CuCo2MnGe2 (No. 164), shear strain of +2.25% between the [1-100] and [0001] directions by PET-OMat-S (machine-learned potential) → total energy per atom referenced to zero strain 0.536 meV/atom, shear stress τ 0.630 GPa